Simulation summary

Within r2SCAN, the (010) surface of Ti4FeNi (space group Cmmm) (14.3 Å film) (remark: doubtful) is found to have a nearest-neighbor distance averaged over all atoms of 2.558 angstrom, a slab thickness between the outermost nuclei of 12.69 angstrom and a minimum distance between any two atoms of 2.512 angstrom. The (100) surface of SrSeO3 (space group P21/m) (8.4 Å film) was studied in r2SCAN, where its nearest-neighbor distance averaged over all atoms equals 1.867 angstrom, its slab thickness between the outermost nuclei equals 7.126 angstrom and its minimum distance between any two atoms equals 1.693 angstrom. Within PBEsol, the (100) surface of Au5Ag4In2 (space group Pbam) (10.5 Å film) is found to have a nearest-neighbor distance averaged over all atoms of 2.793 angstrom, a slab thickness between the outermost nuclei of 10.41 angstrom and a minimum distance between any two atoms of 2.752 angstrom. Within r2SCAN, the (100) surface of Zr2Sn (space group P4/nmm) (10.2 Å film) is found to have a nearest-neighbor distance averaged over all atoms of 2.950 angstrom, a slab thickness between the outermost nuclei of 8.534 angstrom and a minimum distance between any two atoms of 2.870 angstrom.